Calculated properties

trigonal Mg-Ir-Rh compound Mg6IrRh2 (P-3m1, trigonal) was studied in r2SCAN meta-GGA, where its room-temperature resistivity equals 10 uOhm cm.